Simulation summary

Calculations on huntite-type lanthanum iron borate with HSE06 hybrid DFT yield an electronic permittivity of 3.90, a refractive index of 1.97, a birefringence of 0.087, a reflectance below the gap of 0.107 and an electronic polarisability of 24.2 Å³ per formula unit.

Calculations on AsOF (space group Cc) with HSE06 hybrid DFT yield an electronic permittivity of 2.87, a refractive index of 1.70, a birefringence of 0.172, a reflectance below the gap of 0.067 and an electronic polarisability of 4.36 Å³ per formula unit.

With r2SCAN meta-GGA, we obtain for alumina (space group C2/m, monoclinic) an electronic permittivity of 2.66, an ionic permittivity of 4.86, a refractive index of 1.63, a birefringence of 0.039, a reflectance below the gap of 0.057 and an electronic polarisability of 4.66 Å³ per formula unit. In the lab, Al2O3 (corundum, R-3c) shows a size of the birefringence of 0.008 (ruby and sapphire varieties). In the lab, Al2O3 (phase not stated) shows an electronic permittivity of 3.13 (square of refractive index) and a refractive index of 1.77 (approximate).

With HSE06 hybrid DFT, we obtain for K3B3O4(OH)4·2H2O (space group Cmc2_1, orthorhombic) an electronic permittivity of 2.27, a refractive index of 1.51, a birefringence of 0.044, a reflectance below the gap of 0.041 and an electronic polarisability of 16.9 Å³ per formula unit.

Calculations on BaBi(SeO3)2Cl (space group Cmc2_1, orthorhombic) with r2SCAN meta-GGA yield an electronic permittivity of 3.99, an ionic permittivity of 17.8, a refractive index of 2.00, a birefringence of 0.133, a reflectance below the gap of 0.111 and an electronic polarisability of 22.0 Å³ per formula unit.

Calculations on ZnSc2GeO6 (space group R3, rhombohedral) with HSE06 hybrid DFT yield an electronic permittivity of 3.98, a refractive index of 2.00, a birefringence of 0.041, a reflectance below the gap of 0.110 and an electronic polarisability of 12.8 Å³ per formula unit.

With r2SCAN and HSE06, we obtain for BaNbF6 (space group C2/m, monoclinic) (remark: has imaginary modes) an electronic permittivity of 2.37, a refractive index of 1.54, a birefringence of 0.035, a reflectance below the gap of 0.045, an electronic polarisability of 9.11 Å³ per formula unit and a highest polar longitudinal frequency of 633 cm-1.

With r2SCAN meta-GGA, we obtain for MgCd3O4 (space group P-43m, cubic) an electronic permittivity of 4.85, an ionic permittivity of 4.56, a refractive index of 2.20, a birefringence of 0.000, a reflectance below the gap of 0.141 and an electronic polarisability of 16.2 Å³ per formula unit.

With r2SCAN meta-GGA, we obtain for CdVO3Cl (space group Pnma, orthorhombic) an electronic permittivity of 4.00, an ionic permittivity of 7.26, a refractive index of 2.00, a birefringence of 0.127, a reflectance below the gap of 0.111 and an electronic polarisability of 11.8 Å³ per formula unit.

With HSE06 hybrid DFT, we obtain for Tl6SBr4 (space group P4/mnc, tetragonal) an electronic permittivity of 6.18, a refractive index of 2.49, a birefringence of 0.118, a reflectance below the gap of 0.182 and an electronic polarisability of 52.5 Å³ per formula unit.

With r2SCAN and HSE06, we obtain for Pr2Mn2O3Se2 (space group I4/mmm, tetragonal) an electronic permittivity of 5.95, an ionic permittivity of 18.6, a refractive index of 2.44, a birefringence of 0.113, a reflectance below the gap of 0.175 and an electronic polarisability of 23.7 Å³ per formula unit.

With r2SCAN meta-GGA, we obtain for CuMgVO4 (space group Cmcm) an electronic permittivity of 5.44, an ionic permittivity of 6.85, a refractive index of 2.33, a birefringence of 0.730, a reflectance below the gap of 0.160 and an electronic polarisability of 10.9 Å³ per formula unit.